First-principles data

r²SCAN+rVV10 gives amorphous 65.6ZrO₂·30.2SiO₂·4.2Y₂O₃ (remark: a learned potential made the glass) a mean Born charge (O) of -2.27 e, a mean Born charge (Si) of 3.51 e, a mean Born charge (Y) of 3.93 e and a mean Born charge (Zr) of 4.93 e.
r²SCAN+rVV10 predicts that amorphous 76ZrO₂·17Ta₂O₅·7HfO₂ (remark: a learned potential made the glass) has a mean Born charge (Hf) of 5.17 e, a mean Born charge (O) of -2.54 e, a mean Born charge (Ta) of 5.91 e and a mean Born charge (Zr) of 5.28 e.
r²SCAN+rVV10 gives amorphous 39.8Ta₂O₅·43.8TiO₂·12.5Al₂O₃·3.9Nb₂O₅ (remark: a learned potential made the glass) a mean Born charge (Al) of 3.32 e, a mean Born charge (Nb) of 5.73 e, a mean Born charge (O) of -2.43 e, a mean Born charge (Ta) of 6.22 e and a mean Born charge (Ti) of 4.95 e.
r²SCAN+rVV10 predicts that amorphous 38.7Si₃N₄-61.3AlN (mol%) (remark: a learned potential made the glass) has a mean Born charge (Al) of 2.79 e, a mean Born charge (N) of -2.51 e and a mean Born charge (Si) of 3.21 e.
r²SCAN+rVV10 predicts that amorphous 44.2In₂O₃·45ZnO·10.9Al₂O₃ (remark: a learned potential made the glass) has a mean Born charge (Al) of 2.82 e, a mean Born charge (In) of 3.22 e, a mean Born charge (O) of -2.10 e and a mean Born charge (Zn) of 2.13 e.
r²SCAN+rVV10 predicts that amorphous 71.7TiO₂·21.4ZrO₂·7Ta₂O₅ (remark: a learned potential made the glass) has a mean Born charge (O) of -2.61 e, a mean Born charge (Ta) of 6.48 e, a mean Born charge (Ti) of 5.13 e and a mean Born charge (Zr) of 5.54 e.
r²SCAN+rVV10 predicts that a-Si₂₉Te₃₉S₃₂ (remark: a learned potential made the glass) has a mean Born charge (S) of -1.48 e, a mean Born charge (Si) of 2.20 e and a mean Born charge (Te) of -0.43 e.
r²SCAN+rVV10 gives a-Si₀.₆₅Ca₀.₁₉B₀.₁₆O₀.₉₀₁N₀.₅₅₂ (remark: a learned potential made the glass) a mean Born charge (B) of 1.98 e, a mean Born charge (Ca) of 2.41 e, a mean Born charge (N) of -2.14 e, a mean Born charge (O) of -1.84 e and a mean Born charge (Si) of 3.18 e.
r²SCAN+rVV10 gives amorphous Al34Sn32In20Ga14 oxide (remark: a learned potential made the glass) a mean Born charge (Al) of 2.85 e, a mean Born charge (Ga) of 3.00 e, a mean Born charge (In) of 3.28 e, a mean Born charge (O) of -1.99 e and a mean Born charge (Sn) of 3.95 e.
r²SCAN+rVV10 gives amorphous 21.2Ta₂O₅·78.8TeO₂ (remark: a learned potential made the glass) a mean Born charge (O) of -2.35 e, a mean Born charge (Ta) of 6.34 e and a mean Born charge (Te) of 4.47 e.
r²SCAN+rVV10 predicts that amorphous 90.1HfO₂·9.9Sc₂O₃ (remark: a learned potential made the glass) has a mean Born charge (Hf) of 4.97 e, a mean Born charge (O) of -2.50 e and a mean Born charge (Sc) of 3.87 e.
r²SCAN+rVV10 predicts that amorphous Si58Al32B10 oxide (remark: a learned potential made the glass) has a mean Born charge (Al) of 2.70 e, a mean Born charge (B) of 2.11 e, a mean Born charge (O) of -1.63 e and a mean Born charge (Si) of 3.18 e.
r²SCAN+rVV10 predicts that amorphous 44.6Al₂O₃·20.7B₂O₃·26.4SiO₂·8.3SrO (remark: a learned potential made the glass) has a mean Born charge (Al) of 2.72 e, a mean Born charge (B) of 2.20 e, a mean Born charge (O) of -1.70 e, a mean Born charge (Si) of 3.14 e and a mean Born charge (Sr) of 2.46 e.
r²SCAN+rVV10 gives amorphous 22TiO₂·78TeO₂ (remark: a learned potential made the glass) a mean Born charge (O) of -2.34 e, a mean Born charge (Te) of 4.54 e and a mean Born charge (Ti) of 5.27 e.
r²SCAN+rVV10 gives a-Zr₀.₇La₀.₃O₁.₃₄₅N₀.₃₃₆ (remark: a learned potential made the glass) a mean Born charge (La) of 4.31 e, a mean Born charge (N) of -3.28 e, a mean Born charge (O) of -2.70 e and a mean Born charge (Zr) of 4.91 e.
r²SCAN+rVV10 predicts that a-Ge₂₆Te₁₈Se₅₆ (remark: a learned potential made the glass) has a mean Born charge (Ge) of 2.39 e, a mean Born charge (Se) of -1.15 e and a mean Born charge (Te) of 0.11 e.